Simulation summary

| compound | system | method | remark | height of O above the clean surface's top atoms [Å] | distance from O to the nearest Sc [Å] | distance from O to the nearest Si [Å] | distance from O to the nearest other O of the layer [Å] | Bader charge of O [e] |
|---|---|---|---|---|---|---|---|---|
| O in-diffusion saddle point for the Sc termination of ScSi(010) | axes c < a < b, the most weakly bound atom of an adsorbed layer of 5.2 O atoms/nm² (3 per cell), with the others left on the surface, between its most stable site up to 2.15 Å deep and that 2.15 to 4.3 Å deep | rev-vdW-DF2 | the saddle leads to a state with a displaced host atom | -3.88 | 2.09 | 2.50 | 5.55 | -1.35 |